Computed values

tetragonal Hf1 Ni2 Si2 (I4/mmm, No. 139) by SG4 → average DOS within approximately ±0.4 eV of the Fermi level 0.560 states/eV per atom
monoclinic As1 Cd2 Mg2 Te7 Zn4 (Cm, No. 8), large pair separation by GAM (remark: doubtful: it includes the strain energy of another functional's geometry) → E(pair) − E(isolated defects) -0.029 eV
rock-salt YN (Fm-3m), Sr substituting for Y, 6.25% Sr by r2SCAN meta-GGA → calculated maximum gap around the Fermi energy 0.710 eV, calculated energy gap between occupied and unoccupied states 0.000 eV; vs experiment: undoped YN (Fm-3m): band gap = 1.5 eV
monoclinic Au1 Li1 P2 (Cc, No. 9), neutral P vacancy (4-fold site), 32-atom simulation cell by DFT (PBEsol) → average outward relaxation of the first-neighbor shell around the defect -0.259 Å, largest displacement of a host atom 1.076 Å
tetragonal Ge3 Mo4 V1 (I4/mcm, No. 140) by vdW-DF3-opt1 (remark: doubtful: it includes the strain energy of another functional's geometry) → enthalpy of formation -0.21 eV/atom
hexagonal Sb6 Ti6 Zr1 (P6/mmm, No. 191) by r2SCAN+SOC → average DOS within approximately ±0.4 eV of the Fermi level 0.532 states/eV per atom
rhombohedral C2 N2 Ta1 Zr3 (R-3m, No. 166) by HISS → average DOS within approximately ±0.4 eV of the Fermi level 0.248 states/eV per atom
tetragonal Ga2 Se2 Te1 (I41md, No. 109), Al on the Ga site, substitution level 1/12 by HSE06 hybrid DFT → calculated maximum gap around the Fermi energy 2.604 eV, calculated energy gap between occupied and unoccupied states 2.604 eV
Ba3YHf2O9 (P-3m1) by HSE12s → Voigt–Reuss–Hill shear modulus 82.85 GPa, aggregate Young's modulus Y (VRH) 209.6 GPa, second-order elastic constant C11 253.8 GPa, second-order elastic constant C12 89.49 GPa, second-order elastic constant C13 102.7 GPa, second-order elastic constant C33 239.6 GPa
LaRu2B2 (Fddd), (010) surface, 4.5 Å film by r2SCAN meta-GGA → average nearest-neighbor distance 2.145 Å, separation of the film's two opposite outermost atomic planes 2.769 Å, minimum atomic pair distance r_min 1.971 Å
orthorhombic Ag1 Cu2 P1 S4 (Pmn21, No. 31), Sb on the S site (site 1 of 3), substitution level 1/16 by PET-OMat-S (machine-learned potential) → substitution energy 1.69 eV
SrMg2Pd (Cmcm), Ba substituting for Sr, 1 in 8 by r2SCAN meta-GGA (remark: doubtful: the k-mesh, or the interpolation on it, may be too coarse) → a 4.372 Å, cell parameter along the b axis 11.42 Å, c-axis length 8.213 Å
tetragonal Cu1 Ga3 Ir4 (I4/mmm, No. 139), neutral Cu-on-Ga antisite (8-fold site), 32-atom simulation cell by r2SCAN meta-GGA → average DOS within approximately ±0.4 eV of the Fermi level 0.485 states/eV per atom
In4N3As (P3m1), (11-20) surface, 7.3 Å film by HSE06 hybrid DFT → calculated minimum direct band gap 0.709 eV
orthorhombic Pb2 Se1 Te1 (Pmn21, No. 31), (100) surface plane, 11.1-Å-thick slab by r2SCAN meta-GGA → ionization energy 4.75 eV
tetragonal Ag1 F4 Li3 Sr4 Te4 (I-42m, No. 121) by HSE06 hybrid DFT → calculated VBM–CBM gap 3.29 eV
SrPdCuAsSb (P4/nmm), (100) surface, 6.8 Å film by vdW-DF3-opt1 (remark: doubtful) → average DOS within approximately ±0.2 eV of the Fermi level 0.596 states/eV per atom
orthorhombic P1 S3 Tl1 (Immm, No. 71), (110) surface plane, 15.4-Å-thick slab by DFT (PBEsol) → ionization energy 5.67 eV
tetragonal Pd9 Ta2 Te1 (P4/mmm, No. 123), neutral Pd-on-Ta antisite, 24-atom simulation cell by DFT (PBEsol) (remark: doubtful) → average DOS within approximately ±0.4 eV of the Fermi level 0.504 states/eV per atom
orthorhombic Au1 In8 Y2 (Cmmm, No. 65), neutral Y-on-In antisite (site 3 of 3), 33-site supercell, all Δμ = 0 relative to the elemental phases by r2SCAN meta-GGA → E_form -0.55 eV
monoclinic Ca1 O6 V2 (C2/c, No. 15), (001) surface plane, 11.1-Å-thick slab by MS-PBEl → electron affinity (EA) 3.86 eV
tetragonal In4 Nb1 Rh5 (P4/mmm, No. 123) by HISS → calculated VBM–CBM gap 0.00 eV
LiScRhSb (F-43m) by HSE06 hybrid DFT → calculated maximum gap around the Fermi energy 1.144 eV, calculated energy gap between occupied and unoccupied states 1.144 eV
monoclinic La3 Pt4 Zn4 (C2/m, No. 12), Ni on the Zn site, substitution level 1/12 by DFT (PBEsol) → average DOS within approximately ±0.4 eV of the Fermi level 0.532 states/eV per atom